r2SCAN predicts that cubic Al2 Fe1 Sc6 (#225) has a net moment of 0.11 μB/atom.
r2SCAN predicts that cuprostibite (dicopper antimonide) has a net moment of 0.00 μB/atom.
r²SCAN+rVV10 predicts that tetragonal In2 Mo1 O6 (#136) has a net moment of 0.00 μB/atom.
r²SCAN+rVV10 gives orthorhombic Cl2 Na1 O4 Sb3 (#38) a net moment of 0.00 μB/atom.
PBEsol gives Sr7In3N2 (Cmmm) a net moment of 0.00 μB/atom.
r²SCAN+rVV10 gives monoclinic Rb3 S3 Zr1 (#12) a net moment of 0.00 μB/atom.
HSEsol gives monoclinic Ba3 Mo2 O9 (#15) a net moment of 0.00 μB/atom.
r2SCAN predicts that rhombohedral Hf1 N2 Sc2 (#166) has a net moment of 0.00 μB/atom.
r2SCAN predicts that monoclinic Co3 Fe8 (#12) has a net moment of 2.46 μB/atom.
r²SCAN+U predicts that orthorhombic Ca1 Cu1 O3 Sr1 (#44) has a net moment of 0.00 μB/atom.
r²SCAN+U gives LiMnVF6 (P321) a net moment of 0.48 μB/atom.
r²SCAN+rVV10 predicts that cubic Au1 Ge1 Te1 (#198) has a net moment of 0.00 μB/atom.